- Mg3Y3Pt2Cu (space group P31m), neutral Y vacancy, 27-atom cell, from the pure elements: GGA-PBEsol formation energy 2.8 eV
- monoclinic Rh-Cu-Zn compound RhCu₂Zn₅ (space group C2/m), neutral zinc-on-rhodium antisite (ZnRh), 32 atoms per supercell, pure elements as reference: BEEF-vdW (remark: doubtful: it includes the strain energy of another functional's geometry) formation energy 1.7 eV
- tetragonal Y-Ti-Pt-Al compound Y₂TiPt₃Al₄ (space group P4̄m2), neutral yttrium-on-platinum antisite (YPt) (5-fold site), 30 atoms per supercell, pure elements as reference: HSE (remark: doubtful: it includes the strain energy of another functional's geometry) formation energy 4.6 eV
- tetragonal Ru-Rh-Co-Al compound Ru₂Rh₃CoAl₆ (space group I4/mmm), neutral rhodium vacancy (VRh) (14-fold site), 24 atoms per supercell, pure elements as reference: r²SCAN (remark: doubtful) formation energy 2.7 eV
- trigonal C₄Ge₇Si (space group P3m1), neutral silicon-on-germanium antisite (SiGe) (site 3 of 7), 36 atoms per supercell, pure elements as reference: r²SCAN formation energy -0.6 eV
- monoclinic Sc₃InAl₄N₈ (scandium indium aluminum nitride) (space group Pm), neutral nitrogen vacancy (VN) (site 2 of 8), 48 atoms per supercell, pure elements as reference: r²SCAN formation energy 4.7 eV
- NaAuO2 (space group P21/m), neutral Au vacancy, 32-atom cell, from the pure elements: GGA-PBEsol formation energy 3.0 eV
- NbMo₂Se₆ (niobium molybdenum selenide), neutral niobium-on-molybdenum antisite (NbMo) (site 2 of 2) in a sheet, 27 atoms per supercell, pure elements as reference: PET-OMat-S (machine-learned potential) formation energy -0.4 eV
- trigonal La-In-Al compound LaInAl (space group P31m), neutral indium vacancy (VIn), 27 atoms per supercell, pure elements as reference: PET-OMat-S (machine-learned potential) formation energy 1.6 eV
- trigonal C₂MoSiTi₂ (space group P3m1), neutral silicon vacancy (VSi) (12-fold site), 48 atoms per supercell, pure elements as reference: r²SCAN formation energy 1.8 eV
- tetragonal Sc-Pd-In compound ScPd₅In₂ (space group I4/mmm), neutral scandium-on-indium antisite (ScIn), 32 atoms per supercell, pure elements as reference: GGA-PBEsol formation energy -1.2 eV
- tetragonal Ca-Pd-Ag compound CaPd₂Ag₄ (space group I4/mmm), neutral native silver interstitial (Agᵢ), 28 atoms per supercell, pure elements as reference: r2SCAN+SOC (remark: doubtful: it includes the strain energy of another functional's geometry) formation energy 2.7 eV
- Sr2Pd5P2 (space group P4/mmm), neutral P vacancy, 36-atom cell, from the pure elements: GGA-PBEsol formation energy 2.1 eV
- rhombohedral Y-Ir-Ga compound Y₂Ir₃Ga (space group R3̄m), neutral iridium-on-yttrium antisite (IrY), 48 atoms per supercell, pure elements as reference: optB88-vdW (remark: doubtful: it includes the strain energy of another functional's geometry) formation energy 2.6 eV
- NbNi2 (space group I4/mmm), neutral Ni vacancy, 27-atom cell, Ni-rich: GGA-PBEsol formation energy 1.9 eV
- trigonal IO₆PbSc (space group P312), neutral native iodine interstitial (Iᵢ), 27 atoms per supercell, pure elements as reference: GGA-PBEsol (remark: doubtful: two programs disagree under PBEsol) formation energy 2.9 eV
- Hf3RhCoCuAl3 (space group P-6), neutral Al-on-Hf antisite, 27-atom cell, from the pure elements: PET-MAD-S 1.6 (machine-learned potential) formation energy 1.0 eV
- ZrNi5Al4 (space group P4/mmm), neutral Zr vacancy, 40-atom cell, from the pure elements: HSE (remark: doubtful: it includes the strain energy of another functional's geometry) formation energy 2.1 eV
- Mn2AgSnSe4 (space group I-42m), neutral Sn vacancy, 32-atom cell, from the pure elements: PET-OMat-S (machine-learned potential) formation energy 1.2 eV
- InGa3AlN5 (space group Imm2), neutral N vacancy (site 1 of 5), 50-atom cell, from the pure elements: r2SCAN+rVV10 formation energy 5.0 eV
- rhombohedral Zr-V-Al compound Zr₂V₃Al (space group R3̄m), neutral aluminum vacancy (Vac_Al), 24 atoms per supercell, pure elements as reference: GGA-PBEsol formation energy 3.7 eV
- trigonal Y-Pd-Bi compound Y₆PdBi₂ (space group P31m), neutral bismuth vacancy (VBi), 27 atoms per supercell, pure elements as reference: PET-OMat-S (machine-learned potential) formation energy 3.0 eV
- tetragonal SnSi₄ (tin silicide) (space group I4̄m2), neutral tin vacancy (VSn), supercell of 30 atoms, under tin-rich conditions: GGA-PBEsol formation energy 2.2 eV
- PtPd8 (space group I4/mmm), neutral Pd vacancy (next to 10 Pd and 2 Pt), 27-atom cell, Pd-rich: MACE-MPA-0 (machine-learned potential) formation energy 1.2 eV
- Li2CoGeS4 (space group Pc), neutral S interstitial, 32-atom cell, from the pure elements: GGA-PBEsol formation energy 1.0 eV
- tetragonal La-Sc-Zn compound LaScZn₂ (space group P4/mmm), neutral native zinc interstitial (Znᵢ), 32 atoms per supercell, pure elements as reference: MACE-MPA-0 (machine-learned potential) formation energy 1.5 eV
- rhombohedral Ba₂BiO₆Ta, neutral oxygen vacancy (VO), 40 atoms per supercell, pure elements as reference: r²SCAN (remark: doubtful) formation energy 4.4 eV
- monoclinic TaNbO₅ (tantalum niobium oxide) (space group Cc), neutral oxygen vacancy (VO) (site 5 of 5), 28 atoms per supercell, pure elements as reference: MACE-MPA-0 (machine-learned potential) formation energy 4.1 eV
- orthorhombic W-Mo-Ru compound W₃MoRu₁₂ (space group Pmm2), neutral ruthenium-on-tungsten antisite (RuW) (site 1 of 3), 32 atoms per supercell, pure elements as reference: GGA-PBEsol formation energy 0.1 eV
- tetragonal La₅InTe₄ (lanthanum indium telluride) (space group I4/m), neutral lanthanum vacancy (VLa) (next to 1 In and 5 Te), 30 atoms per supercell, pure elements as reference: r²SCAN formation energy 2.5 eV
- tetragonal Mg-Hf-Zr compound MgHfZr₆ (space group P4/mmm), neutral zirconium-on-hafnium antisite (ZrHf), 32 atoms per supercell, pure elements as reference: HSE (remark: doubtful: it includes the strain energy of another functional's geometry) formation energy 0.0 eV
- cubic Ba₂MgO₆Sb (space group Fm3̄m), neutral native antimony interstitial (Sbᵢ), 30 atoms per supercell, pure elements as reference: HSE (remark: doubtful: it includes the strain energy of another functional's geometry) formation energy -2.2 eV